{"formula": "Tl2MnSnTe4 (thallium manganese tin telluride)", "sg": "I-42m", "case": "(100) facet, thickness t = 4.2 Å", "xc": "HISS", "remark": "not the ground state", "electron affinity [eV]": 4.36}
{"formula": "HfTeSe4", "sg": "C2/m", "case": "2D slab, 1 monolayer", "xc": "r2SCAN meta-GGA", "electron affinity [eV]": 4.56}
{"formula": "ordered GaP0.5Sb0.5(110)", "sg": "I-42d", "case": "thickness t = 8.2 Å", "xc": "HISS", "electron affinity [eV]": 3.82}
{"formula": "RbKBi2O4 (rubidium potassium bismuth oxide)", "sg": "C2", "case": "(100) facet, thickness t = 13.1 Å", "xc": "HSE06 hybrid DFT", "electron affinity [eV]": 2.44}
{"formula": "Cs2RbScF6 (cesium rubidium scandium fluoride)", "case": "slab model of the (110) surface, approximately 13 Å thick, indexed in the unit cell of the ordered structure", "xc": "DFT-LDA", "electron affinity [eV]": 1.75}
{"formula": "hafnium disulfide (HfS2)", "sg": "R-3m", "case": "2D slab, 2 layers thick", "xc": "DFT-LDA", "electron affinity [eV]": 5.55}
{"formula": "NiSiP2", "sg": "P3m1", "case": "(11-20) surface, 5.2 Å film", "xc": "HSE06 hybrid DFT", "remark": "doubtful", "electron affinity [eV]": 4.89}
{"formula": "Tl2MnSnCl6 (thallium manganese tin chloride)", "sg": "R-3", "case": "(11-20) facet, thickness t = 14.8 Å", "xc": "r2SCAN meta-GGA", "remark": "not the ground state", "electron affinity [eV]": 3.28}
{"formula": "CdTe", "sg": "Pbca", "case": "(010) surface, 9.2 Å film", "xc": "GGA-PBEsol", "electron affinity [eV]": 3.77, "measured": "CdTe (zinc blende, F-43m): electron affinity 4.3 eV"}
{"formula": "gamma-TeO2", "sg": "P212121", "case": "(100) surface, 10.7 Å film", "xc": "HSE06 hybrid DFT", "electron affinity [eV]": 3.46}
{"formula": "Mn2SnS6 (manganese tin sulfide)", "sg": "C2/m", "case": "2D slab, 1 monolayer", "xc": "rVV10", "electron affinity [eV]": 5.99}
{"formula": "WTiO4", "case": "(110) film, about 7 Å thick ({100} on the underlying tetragonal axes), with Se for the outermost O", "xc": "WC", "electron affinity [eV]": 5.08}
{"formula": "Ag2HgGeTe4", "sg": "I-42m", "case": "(100) surface, 9.5 Å film", "xc": "HSE12s", "electron affinity [eV]": 5.06}
{"formula": "barium hexafluoroplumbate (BaPbF6)", "sg": "R-3", "case": "(11-20) facet, thickness t = 11.1 Å", "xc": "r2SCAN meta-GGA", "electron affinity [eV]": 5.81}
{"formula": "Ba2MgF6 (barium magnesium fluoride)", "case": "slab model of the (100) surface, ca. 8 Å thick, in the ordered crystal's own setting, outermost F sites occupied by Br", "xc": "r2SCAN meta-GGA", "electron affinity [eV]": 1.76}
{"formula": "Pb3CdSSe3", "case": "2D slab", "xc": "HISS", "remark": "doubtful", "electron affinity [eV]": 3.14}
{"formula": "K2ThAu2Te4 (potassium thorium gold telluride)", "sg": "C2/m", "case": "(010) facet, thickness t = 9.1 Å", "xc": "HSE06 hybrid DFT", "electron affinity [eV]": 3.16}
{"formula": "NaAgC2 (sodium silver carbide)", "sg": "P4/mmm", "case": "(110) facet, thickness t = 13.1 Å", "xc": "TASK", "electron affinity [eV]": 2.75}
{"formula": "cesium lead triiodide (CsPbI3)", "sg": "Cmcm", "case": "(100) facet, thickness t = 9.4 Å", "xc": "GGA-PBEsol", "electron affinity [eV]": 3.35}
{"formula": "HfPt2S3Se3", "sg": "Cm", "case": "2D slab, 1 monolayer", "xc": "r2SCAN+D3(BJ)", "remark": "doubtful", "electron affinity [eV]": 4.92}
{"formula": "KZnP (potassium zinc phosphide)", "sg": "P-6m2", "case": "(11-20) facet, thickness t = 10.1 Å", "xc": "HSE06 hybrid DFT", "electron affinity [eV]": 2.19}
{"formula": "SrCaAg2As2 (strontium calcium silver arsenide)", "sg": "P-3m1", "case": "(11-20) facet, thickness t = 8.9 Å", "xc": "HISS", "electron affinity [eV]": 3.10}
{"formula": "BaTiO3", "sg": "C2/c", "case": "(001) surface, 8.9 Å film", "xc": "r2SCAN meta-GGA", "electron affinity [eV]": 1.51, "measured": "BaTiO3 (phase not stated): electron affinity 3.82 eV (conduction band minimum relative to vacuum)"}
{"formula": "Ca2MoN3 (calcium molybdenum nitride)", "sg": "P-1", "case": "(001) facet, thickness t = 11.8 Å", "xc": "GGA-PBEsol", "electron affinity [eV]": 3.10}
{"formula": "Ag2ClBr", "sg": "Fmm2", "case": "(100) surface, 16.8 Å film", "xc": "AM05", "electron affinity [eV]": 4.22}
{"formula": "MgSn3O4 (magnesium tin oxide)", "sg": "I4mm", "case": "2D slab, 1 monolayer", "xc": "rev-vdW-DF2", "remark": "doubtful", "electron affinity [eV]": 2.67}
{"formula": "SrCl4 (strontium chloride)", "sg": "P-1", "case": "(100) facet, thickness t = 15.3 Å", "xc": "r2SCAN meta-GGA", "electron affinity [eV]": 4.79}
{"formula": "BaHOBr", "sg": "Pnma", "case": "(010) surface, 10.8 Å film", "xc": "HLE17", "electron affinity [eV]": 1.60}
{"formula": "Ti3Pt3Ge2Si(100)", "sg": "Imm2", "case": "thickness t = 4.2 Å", "xc": "HSE06 hybrid DFT", "electron affinity [eV]": 3.83}
{"formula": "PbMnBr4 (lead manganese bromide)", "sg": "P2/m", "case": "2D slab, 3 layers thick", "xc": "rVV10", "electron affinity [eV]": 4.50}
{"formula": "germanium monoxide (GeO)", "case": "2D slab", "xc": "r2SCAN meta-GGA", "electron affinity [eV]": 2.86}
{"formula": "CaY2Se4 (calcium yttrium selenide)", "sg": "Imma", "case": "(110) facet, thickness t = 8.7 Å", "xc": "r2SCAN+rVV10", "electron affinity [eV]": 3.40}